Calculated properties

PtPd3Si4 (Pm, #6), (010) in-plane biaxial strain of +3.6% by AM05 → calculated E_g 0.00 eV